Computed values

1. monoclinic gallium aluminum phosphide GaAl2P3 (Cc): r2SCAN+rVV10 bulk modulus K 91 GPa
2. rhombohedral Ba4SI3 (R-3m): r2SCAN+rVV10 bulk modulus K 31 GPa